First-principles data

Formula; Symmetry; System; Functional; Remark; Result; experimental value
Ti3CN2; P-3m1; (10-10) face, 5.2 Å film; GGA-PBE; -; surface formation energy 2.98 J/m²; -
InGaS3; Cm; (010) surface, 7.7 Å film; GGA-PBE; -; VBM depth below vacuum 6.33 eV; -
Si2CN4; Aea2; -; non-SCC DFTB (tight binding); -; volume per atom 11.8 A^3/atom; -
AlGaNAs; P3m1; (11-20) face, 3.6 Å film; GGA-PBE; -; "mean nearest-neighbour distance 1.973 Å; extent of the slab's atomic coordinates along the surface normal 2.956 Å; shortest nearest-neighbor distance 1.797 Å"; -
Au-Cd-Hf-Sn compound Au2CdHfSn2; R3m; (11-20) face, 9.2 Å film; GGA-PBE; -; "mean nearest-neighbour distance 2.801 Å; extent of the slab's atomic coordinates along the surface normal 7.505 Å; shortest nearest-neighbor distance 2.698 Å"; -
matlockite (PbFCl); -; -; DFT-LDA; doubtful: it includes the strain energy of another functional's geometry; E_f -2.04 eV/atom; formation enthalpy = -534.7 kJ/mol (298 K)
Cs2HF; R-3m; -; PET-MAD-S 1.6 (machine-learned potential); -; volume per atom 29.3 A^3/atom; -
Cu2O; Pn-3m; (111) surface, 12.4 Å film; HSE03; -; theoretical lowest direct bandgap 1.523 eV; bulk Cu2O (Pn-3m): band gap = 2.17 eV (0 K)